Task: estimate the ωB97M-V//ωB97X-D3(BJ) result for gaseous Zr(OMe)4(NHMe2) (name: (dimethylamine)tetramethoxozirconium) (remark: not checked against measurements).
Answer: vertical ionization energy 9.25 eV

Q: What does DFT (r2SCAN) give for a La atom occupying a Ni lattice site in Ni$_{2}$Si (dinickel silicide) (Pnma) (most favorable crystallographically distinct site)?
A: The Bader charge on La is 1.10 e, the magnetic moment on the La atom is 0 Bohr magnetons, the Ω$_{rel}$ is 25.8 Å³, the shortest lanthanum-nickel distance is 2.66 Å and the shortest lanthanum-silicon distance is 2.73 Å.